Task: estimate the r²SCAN result for an O atom (bonded to 1 Ga and 2 Zn; 3.95 Å from the defect) at an O vacancy holding one H (charge -1; as H on metal; the missing O was bonded to 1 In, 1 Ga and 2 Zn; nearest metals Zn at 1.9 Å, Zn at 2.1 Å, In at 2.7 Å, Ga at 2.7 Å and Zn at 3.1 Å) in amorphous InGaZnO4 (remark: such values missed their lab check; a learned potential made the glass; metals trap two of the electrons, and in HSE06 such forms are almost never as stable as charge +1).
Answer: quadrupole coupling C_Q of ¹⁷O 5.85 MHz and field-gradient asymmetry η 0.64